Simulation summary

| Formula | Space group | Case | Method | Remark | Result |
|---|---|---|---|---|---|
| In4S3SeTe2 | R3m | on the lattice of Sb4S3SeTe2 | r2SCAN+D3(BJ) | - | lowest optical phonon at the zone centre (negative if imaginary) -125.4 cm⁻¹ |
| BiSb3Se2Te4 | Pm | - | r2SCAN+rVV10 | doubtful: the gap is so narrow that the bands may be inverted | electron effective mass 0.09 electron masses |
| Ag4Zn2SnGeS8 | P1 | - | DFT (LDA) | doubtful: it includes the strain energy of another functional's geometry | formation energy -0.42 eV per atom |
| B4CO4 | I-4 | - | PET-OMAD-S (machine-learned potential) | - | bulk modulus 246 GPa |